Formula	Space group	Functional	Remark	Result
Fm-3m Au(111) on C2/c Nb2O5(100)	-	r2SCAN+rVV10 with HSE06 band edges	this method failed a lab check: a barrier's change between two metals on one substrate	Schottky barrier height for electrons 0.271 eV; Schottky barrier height for holes 3.84 eV
tetragonal Ir₃Si(001) grown on rhombohedral Sb₂Te₃(0001)	-	r2SCAN+rVV10	-	shortest nearest-neighbour distance across the interface 2.59 Å; interfacial dipole shift 0.902 eV
Si₁₋ₓGeₓ (x = 0.25)/Si₀.₇₅Ge₀.₁₂₅Sn₀.₁₂₅ heterostructure (substrate: Ge(001))	-	HSE06+SOC	-	conduction-band offset (Si₀.₇₅Ge₀.₁₂₅Sn₀.₁₂₅ minus Si₀.₇₅Ge₀.₂₅) 0.190 eV; valence-band offset (Si₀.₇₅Ge₀.₂₅ minus Si₀.₇₅Ge₀.₁₂₅Sn₀.₁₂₅) -0.0426 eV; computed energy gap of Si₀.₇₅Ge₀.₂₅ 0.537 eV; computed energy gap of Si₀.₇₅Ge₀.₁₂₅Sn₀.₁₂₅ 0.684 eV
cubic CdSe(110) grown on orthorhombic Zn₂SnO₄(100) [spinel (110)], fit 2	-	r2SCAN+rVV10	-	ideal work of separation 0.929 J/m2; shortest nearest-neighbour distance across the interface 2.18 Å; interfacial dipole shift -0.0442 eV
monolayer MoSSe (S side down) on WSi2(110)	-	r2SCAN+rVV10 with HSE06 band edges	this method failed a lab check: a barrier's change between two contacts, against spectra	Schottky barrier height for electrons 0.439 eV; Schottky barrier height for holes 1.51 eV
tetragonal BAsO₄(100)/cubic ZnS(110) heterojunction	-	r2SCAN+rVV10 with HSE06 band edges	-	valence-band offset (BAsO₄ minus ZnS) -3.79 eV; conduction-band offset (BAsO₄ minus ZnS) -0.448 eV
tetragonal As₂BeGe	No. 122	r2SCAN	-	mass density 4.86 g/cc; formation energy ΔEcp relative to the most competing phases -66 meV atom⁻¹; E_coh per atom 3.60 eV per atom
Sb(0001) on ZrO2(101) (tetragonal zirconia structure)	-	r2SCAN+rVV10	this method failed a lab check: a work of adhesion's change between two substrates	ideal work of separation 0.320 J/m2; metal–substrate work of adhesion Wa (not exceeding 2σ_metal) 0.320 J/m2; wetting angle 86.3 °
ZrSi2-type HfGe₂(010) grown on SiC(110) (F4̄3m)	-	r2SCAN+rVV10	-	shortest nearest-neighbour distance across the interface 2.05 Å; interfacial dipole shift -0.411 eV
1L-HfS₂/1L-HfNI	-	r2SCAN+rVV10 with HSE06 band edges	this method failed a lab check: barrier for holes	valence-band offset (HfNI minus HfS₂) 1.65 eV
bcc Nb(110) grown on tetragonal La₂O₂Te(103)	-	r2SCAN+rVV10	-	shortest nearest-neighbour distance across the interface 2.13 Å; interfacial dipole shift 2.22 eV
Im-3m Na(110) on F-43m TiPtGe(110)	-	r2SCAN+rVV10	this method failed a lab check: work of separation	ideal work of separation 1.68 J/m2
L21 AlHfPd₂	-	r2SCAN	-	E_f -0.83 eV per atom
hexagonal Re(101̄1) grown on tetragonal ZnGeP₂(110)	-	r2SCAN+rVV10	-	shortest nearest-neighbour distance across the interface 2.27 Å; interfacial dipole shift 0.361 eV
Cmcm AgCuS(010) on F-43m ZnSe(100)	-	r2SCAN+rVV10	-	ideal work of separation 1.16 J/m2; shortest nearest-neighbour distance across the interface 2.22 Å; interfacial dipole shift 0.172 eV
1L-PdSe₂ on a NiAl(110) electrode	-	r2SCAN+rVV10	the sheet didn't stay whole	work per unit area to rigidly separate the interface 2.21 J/m2; interlayer distance 2.17 Å; WF of the contact 4.86 eV; vacuum level with the sheet relative to that without it 0.338 eV